Calculated properties

trigonal indium aluminum arsenide In3AlAs4 (P3m1, #156) was studied in MS2 (remark: doubtful: it includes the strain energy of another functional's geometry), where its ΔEf equals -0.30 eV per atom.
Within PBEsol, trigonal copper indium gallium oxide Cu2InGaO4 (P-3m1, #164) is found to have an effective mass of electrons of 0.46 m₀.
Within PBEsol, trigonal lutetium scandium fluoride LuScF6 (P-3m1, #164) is found to have a computed electronic band gap of 5.97 eV.
orthorhombic IrNi2GeSi2 (Pmm2, #25) (at 4 GPa) was studied in PBEsol, where its mean atomic volume equals 12.3 Å3/atom.
Within r2SCAN, monoclinic In3As2Sb (Cm, #8) is found to have a ΔEf of -0.32 eV per atom.
Within PBE, Pt2Ni2SiGe3 (Pm) (-2% biaxial strain in the (001) plane) is found to have a density of electronic states g(E) within roughly 0.2 eV on either side of the Fermi level of 0.369 states/eV per atom.
orthorhombic yttrium orthoaluminate (Pnma, #62) (uniaxially strained by -2% along [001]) was studied in PBEsol, where its mh* (harmonic average over directions) equals 1.224 m₀, its energy difference ΔE with respect to the unstrained lattice equals 3.722 meV/atom and its uniaxial normal stress (compression negative) equals -5.710 GPa.
Within PBEsol+D3, rhombohedral Ge5SiN8 (R-3m, #166) is found to have a mh* (harmonic average over directions) of 0.740 m₀.
tetragonal Hg2Sn2SeTe3 (P4/mmm, #123) (lattice parameters set to Pb2Sn2SeTe3 values) was studied in WC, where its density of electronic states g(E) within roughly 0.2 eV on either side of the Fermi level equals 0.346 states/eV per atom.
Within PBE0@PBE, Zr2HfO6 (Immm) is found to have a computed direct gap Eg,dir of 6.315 eV.
Within PBEsol, cubic ScMn2SbO6 (Fm-3m, #225) (remark: not the ground state) is found to have a mean atomic volume of 12.2 Å3/atom.
hexagonal lithium arsenide (P63/mmc, #194) (lattice parameters set to Li3Sb values) was studied in HSE06@PBE, where its computed electronic band gap equals 1.45 eV.
Within r2SCAN, MnPb3Se2Te2 (Pm) (remark: not the ground state) is found to have a ρ of 7.151 g/cm3, a mean nearest-neighbour (NN) spacing of 2.863 Å, a cell length a of 4.638 Å, a b-axis length of 4.461 Å, a lattice parameter c of 12.23 Å and a β (conventional cell) of 91.06 °.
Within PBEsol, tetragonal SnSiO4 (I-4, #82) (under biaxial strain of +1% in the (110) plane) is found to have an energy difference ΔE with respect to the unstrained lattice of 0.198 meV/atom and a mean in-plane normal stress in the tension-positive convention of 0.386 GPa.
Within r2SCAN, orthorhombic tantalum tungsten molybdenum arsenide TaWMo2As4 (Pmm2, #25) (lattice parameters set to TaWMo2P4 values) is found to have a mean nearest-neighbour (NN) spacing of 2.468 Å and an avg. NN distance at the As site (6 neighbors) of 2.475 Å.
Within PBE, ScLuAl2O6 (P-3m1) is found to have a computed direct gap Eg,dir of 4.169 eV.